[r²SCAN+rVV10] AlHMe2 adsorbed on bare monoclinic HfO2(-111), intact molecule, surface coverage 0.76 nm^-2: shortest bond from adsorbate H to surface Hf = 2.03 Å, shortest bond from adsorbate Al to surface O = 1.79 Å, largest change in Al-H bond length on adsorption = 0.130 Å, largest change in Al-C bond length on adsorption = 0.047 Å, largest change in C-H bond length on adsorption = 0.011 Å